First-principles data

r2SCAN shifted to the HSE06 gap predicts that K2AgAuF6 (I4/mmm) has a refractive index at long wavelengths of 2.67, an electronic permittivity of 7.14, a birefringence at long wavelengths of 1.303, a birefringence at 589 nm of 0.978, an onset of direct absorption at 1 per μm of 1.10 eV and a calculated onset above band gap of 0.14 eV. r2SCAN shifted to the HSE06 gap predicts that CaC2O4 (C2/m) has a refractive index at long wavelengths of 1.51, an electronic permittivity of 2.29, a refractive index at 589 nm of 1.53, a birefringence at long wavelengths of 0.170, a birefringence at 589 nm of 0.181 and a Abbe number of 50. r2SCAN+U shifted to the HSE06 gap gives FrV(SO4)2 (P-3) a refractive index at long wavelengths of 1.65, an electronic permittivity of 2.72, a refractive index at 589 nm of 1.67, a birefringence at long wavelengths of 0.008, a birefringence at 589 nm of 0.011 and a Abbe number of 41. r2SCAN+rVV10 shifted to the HSE06 gap gives TlCu2ICl2 (P21/m) a refractive index at long wavelengths of 2.20, an electronic permittivity of 4.86, a refractive index at 589 nm of 2.30, a birefringence at long wavelengths of 0.065, a birefringence at 589 nm of 0.081 and a Abbe number of 17. r2SCAN shifted to the HSE06 gap gives CsCO2N5 (C2/c) a refractive index at long wavelengths of 1.71, an electronic permittivity of 2.91, a refractive index at 589 nm of 1.75, a birefringence at long wavelengths of 0.197, a birefringence at 589 nm of 0.204 and a Abbe number of 23. r2SCAN shifted to the HSE06 gap gives LiH2As3O9 (P21/c) a refractive index at long wavelengths of 1.65, an electronic permittivity of 2.73, a refractive index at 589 nm of 1.67, a birefringence at long wavelengths of 0.014, a birefringence at 589 nm of 0.016 and a Abbe number of 52. r2SCAN+U shifted to the HSE06 gap predicts that FeSeO4 (Cmcm) has a refractive index at long wavelengths of 1.87, an electronic permittivity of 3.49, a refractive index at 589 nm of 1.91, a birefringence at long wavelengths of 0.027, a birefringence at 589 nm of 0.027 and an onset of direct absorption at 1 per μm of 3.50 eV. r2SCAN+U shifted to the HSE06 gap predicts that TiV3O8 (P1) has a refractive index at long wavelengths of 2.36, an electronic permittivity of 5.57, a refractive index at 589 nm of 2.62, a birefringence at long wavelengths of 0.154, a birefringence at 589 nm of 0.198 and an onset of direct absorption at 1 per μm of 2.35 eV. r2SCAN+U+rVV10 shifted to the HSE06 gap predicts that SrPb2MnBr8 (P2/m) has a refractive index at long wavelengths of 2.04, an electronic permittivity of 4.16, a refractive index at 589 nm of 2.12, a birefringence at long wavelengths of 0.019, a birefringence at 589 nm of 0.017 and a Abbe number of 17. r2SCAN shifted to the HSE06 gap gives NaSrScF6 (P-31c) a refractive index at long wavelengths of 1.42, an electronic permittivity of 2.01, a refractive index at 589 nm of 1.42, a birefringence at long wavelengths of 0.009, a birefringence at 589 nm of 0.010 and a Abbe number of 87. r2SCAN shifted to the HSE06 gap predicts that NaAlH3 (Imm2) has a refractive index at long wavelengths of 1.80, an electronic permittivity of 3.23, a refractive index at 589 nm of 1.87, a birefringence at long wavelengths of 0.121, a birefringence at 589 nm of 0.148 and a Abbe number of 14. r2SCAN shifted to the HSE06 gap gives YBO3 (P-1) a refractive index at long wavelengths of 1.79, an electronic permittivity of 3.20, a refractive index at 589 nm of 1.81, a birefringence at long wavelengths of 0.098, a birefringence at 589 nm of 0.102 and a Abbe number of 61.